Calculated properties

BaGe(BO₃)₂ in R3̄, no. 148 (300 K) was studied in DFT-r2SCAN, where its frequency at 50% cumulative lattice thermal conductivity for 100 nm grains equals 86 cm^-1 and its frequency at 90% cumulative lattice thermal conductivity for 100 nm grains equals 267 cm^-1.
Within DFT-r2SCAN, Zn4P6N12S in I-43m is found to have a high-frequency dielectric constant of 4.23, an ionic contribution to the dielectric constant of 3.86, an index of refraction of 2.06, an optical birefringence of 0.000, a reflectance R (hν < Eg) of 0.119 and an electronic part of the polarisability (αel) of 33.8 Å³ per formula unit.
Within DFT-r2SCAN, CeAu₂Al₂ in P4/nmm, no. 129 is found to have a one-dimensional rms displacement of Ce atoms at 298 K of 0.086 Å, a one-dimensional rms displacement of Au atoms at 298 K of 0.095 Å and a one-dimensional rms displacement of Al atoms at 298 K of 0.095 Å.
Within HSE06 + spin-orbit coupling, p-type transport in HgCd₃Se₄ in P4̄3m, no. 215 is found to have a thermoelectric power at 600 K and a carrier density of 1e+18 cm⁻³ of 593 μV K⁻¹, a thermoelectric power at 600 K and a carrier density of 1e+19 cm⁻³ of 396 μV K⁻¹, a thermoelectric power at 600 K and a carrier density of 1e+20 cm⁻³ of 210 μV K⁻¹ and a thermoelectric power at 600 K and a carrier density of 1e+21 cm⁻³ of 86 μV K⁻¹.